Calculated properties

1. tetragonal AuBiZr₂O₆ (P4/mmm, no. 123), under 1.5 GPa pressure: PBEsol atomic volume 13.5 A^3/atom